Hf$_2$In$_2$N [R$\bar{3}$m, No. 166], P = 8 GPa | PET-OMAD-S (machine-learned potential) | average volume per atom: 17.1 Å^3/atom
CdBe5S5Se [P3m1] | HSE06 | calculated lowest direct bandgap: 2.864 eV | hole effective mass m$_h$* harmonically averaged over directions: 0.652 m0